compound & symmetry & system & functional & strain-induced change in total energy [meV atom⁻¹] & stress along the uniaxial loading direction (positive for tension) [GPa] \\
\hline
theta-TaN & P-6m2 & +1.6% uniaxial strain along [1-100] & MACE-MPA-0 (machine-learned potential) & 4.554 & 8.517 \\